Calculated properties

## Cd2 P3 Pb2 Sb1 (C2)
HSE06 results
remark: doubtful: it includes the strain energy of another functional's geometry
formation enthalpy: 0.07 eV atom⁻¹

## Ga1 Si1 Ti6 (P6̄m2)
PBEsol results
density of states within about 0.4 eV of the Fermi energy: 0.973 states/eV per atom

## (110) Al1 Cs1 Se2 surface (Ama2), 11.0 Å film
r2SCAN results
theoretical bandgap: 2.79 eV

## (110) D03 Fe₃Ge surface, 8.0 Å film
BEEF-vdW results
net spin moment: 1.61 Bohr magnetons per atom

## Au1 Pd1 Zr4 (P4/mmm)
PBEsol results
softest optical mode frequency at q = 0 (negative if unstable): 60.94 cm^-1

## (100) Ag2 Cl3 Na1 surface (I4/mmm), 5.8 Å film
HISS results
theoretical lowest direct bandgap: 3.632 eV

## BeGeP2 (Fdd2)
r2SCAN results
optical transition energy (median): 5.009 eV

## Hf1 Ir6 Sc3 Zr2 (Cmmm)
PET-OMat-S (machine-learned potential) results
formation enthalpy: -0.95 eV atom⁻¹

## C4 Co1 Li1 O4 (P4̄3m), B_C, 6.25% B
r2SCAN results
total magnetic moment per cell: 1.003 μ_B
highest spin moment of any atom: 0.505 μ_B

## germanium disulphide (I4̄2d), Ir_Ge, 6.25% Ir
r2SCAN results
theoretical widest gap in the density of states around E_F: 0.551 eV
theoretical electronic gap between occupied and empty levels: 0.000 eV
expt.: undoped GeS2 (amorphous): optical gap = 3.15 eV

## Ag2S3 (Fdd2), (100) surface, 15.0 Å film
r2SCAN results
average nearest-neighbour interatomic distance: 2.228 angstrom
slab thickness between the outermost nuclei: 14.49 angstrom
smallest interatomic separation: 2.039 angstrom

## As1 In5 P1 Sb3 (Imm2), neutral V_In (site 4 of 5), 30-atom cell, from the pure elements
HSE06 results
remark: doubtful: it includes the strain energy of another functional's geometry
ΔE_f: 3.46 eV

## (101̄0) Cu1 Mg5 surface (P6̄2m), 9.2 Å film
PBEsol results
surface energy σ: 0.86 J m⁻²

## Pt1 Ta1 (P4/nmm), Co_Pt, 1 in 16
HSE06 results
density of states within about 0.4 eV of the Fermi energy: 0.358 states/eV per atom

## Co1 Ge1 La1 N1 (P4/nmm)
vdW-DF2 results
density of states within about 0.4 eV of the Fermi energy: 0.472 states/eV per atom

## Ta3WO6 (R3), Nb substituting for Ta (site 3 of 3), 1 in 12
r2SCAN results
remark: doubtful: the cells may differ in a second way, such as a distortion that only some of them made, so their differences needn't come from the stated change
density of states within about 0.4 eV of the Fermi energy: 0.276 states/eV per atom

## ScLi3B2O6 (#14), zinc atom occupying a boron lattice site, 1 in 8
GAM results
total magnetic moment per cell: 1 μ_B
highest spin moment of any atom: 0.374 μ_B

## Al1 Ga4 Sb3 Se3 (Pmm2)
r2SCAN results
mean atomic volume: 28.3 Å³/atom

## (010) Al1 Cu1 surface (P2₁/m), 11.9 Å film
PBEsol results
density of states within about 0.2 eV of the Fermi energy: 0.327 states/eV per atom

## (101̄0) Bi2 In6 Ni1 surface (P6̄2m), 6.9 Å film
PBEsol results
surface energy σ: 0.41 J m⁻²

## Cu2AlBSe4 (I-4), (100) surface, 8.1 Å film
r2SCAN results
remark: doubtful: the cells may differ in a second way, such as a distortion that only some of them made, so their differences needn't come from the stated change
electron affinity χ: 4.25 eV

## Hf1 S3 Se3 Zr2 (R3), freestanding sheet, 1 layer
HISS+SOC results
theoretical lowest direct bandgap: 2.444 eV
reciprocal of the direction-averaged inverse hole effective mass: 0.224 m₀

## Cu3 Hf5 (P4/mmm), neutral Cu_Hf (8-fold site), 32-atom cell
BLYP results
density of states within about 0.4 eV of the Fermi energy: 0.737 states/eV per atom

## Al6 Ni3 Pt1 Ru2 (P4/mmm)
HSE06 results
density of states within about 0.4 eV of the Fermi energy: 0.231 states/eV per atom